First-principles data

With r2SCAN meta-GGA, we obtain for CsNbP2O8 (C2/m, monoclinic) a calculated min. direct gap of 3.27 eV.

With HSE06 hybrid DFT, we obtain for Bi4GeSe7 (P-3m1, trigonal) a calculated min. direct gap of 0.86 eV.

Calculations on Bi3B5O12 (Pnma, orthorhombic) with HSE06+D3 yield a calculated min. direct gap of 5.00 eV, a bandgap calculated with spin–orbit coupling (SOC) of 4.37 eV, a density of 6.28 g/cm3 and an energy relative to the most stable decomposition products of 18 meV atom⁻¹.

Calculations on Ge2Te3 (C2/m, monoclinic) with r²SCAN+rVV10 yield a calculated min. direct gap of 0.87 eV.

In experiments on CaSiO3 (C2/c), the density is 2.9 g/cm³ (pseudowollastonite). With HSE06 hybrid DFT, we obtain for two-layer pseudowollastonite (CaSiO3) a calculated min. direct gap of 6.57 eV, a density of 2.90 g/cm3 and an energy relative to the most stable decomposition products of 20 meV atom⁻¹.

Calculations on Mg2Ca2As2O (I4/mmm, tetragonal) with HSE06 hybrid DFT yield a calculated min. direct gap of 1.79 eV.

Calculations on Al2CTe (I-42d, tetragonal) with r2SCAN meta-GGA yield a calculated min. direct gap of 1.08 eV.

Measurements on CaO (Fm-3m) find a smallest direct gap of 6.88 eV (NaCl structure, 2 K, at X). With r2SCAN meta-GGA, we obtain for rock-salt CaO (Fm-3m) a calculated min. direct gap of 4.58 eV.